First-principles data

Crystal; System; Functional; Largest carbon–cobalt–silicon bond angle [degrees]
gaseous Co(SiCl3)(CO)3; name: tricarbonyl(trichlorosilyl)cobalt; ωB97X-D3(BJ); 161
gaseous Co(SiH3)(CO)3⁺; doublet, cation of: tricarbonyl(silyl)cobalt; ωB97X-D3(BJ); 176